(0001) surface of AlN with three fluorine atoms for every four outermost aluminum atoms, C atom (bonded to 2 H, C and S) of intact adsorbed EtSH, coverage = 1.00/nm2 by PBEsol ΔSCF on r2SCAN+rVV10 geometries (remark: its lab check passed, but had no case like this; the slab has an unscreened polarization field; the slab's own field lowers the top's lines by roughly 0.55 eV against the substrate's; a bond of the surface opens) => C 1s BE (vs. E_vac of the adsorbate-free surface, one-point calibration to experiment) 291.83 eV
wurtzite Zn0.67Mg0.33O doped with Sc (8.33% of cation sites), charge-compensated by cation vacancies (4.17% of cation sites), zero pressure, one Zn26Mg16Sc4O48 SQS by DFT (LDA) (remark: not checked against measurements) => static dielectric constant perpendicular to c at fixed strain 7.62, static relative permittivity εr along c at constant strain 13.19